Compound  Space group  Case  Functional  Result
ZnRh6Mo2W  P21/m, monoclinic  -  DFT-PBE  ρ 12.17 g cm⁻³; decomposition energy (negative if stable) 46 meV atom⁻¹; atomisation energy per atom 5.87 eV/atom; Fermi-level density of states 0.60 per eV per atom
Ba2SbCl  Pnma, orthorhombic  gap: HSE06, wavelength: 589, thickness: 500  r2SCAN+rVV10 with independent particles and HSE06's gap, at long wavelengths  independent-particle refractive index in the long-wavelength limit 2.58; independent-particle birefringence Δn in the long-wavelength limit 0.233
Mn5Si3-type Zr5Si3  P63/mcm, hexagonal  compare: mixture  LDA against the same mixture  formation energy with respect to competing phases (LDA) 31 meV atom⁻¹
CrTaScB6  Pmma, orthorhombic  -  DFT-PBE  ρ 6.96 g cm⁻³; decomposition energy (negative if stable) -23 meV atom⁻¹; atomisation energy per atom 6.70 eV/atom; Fermi-level density of states 0.23 per eV per atom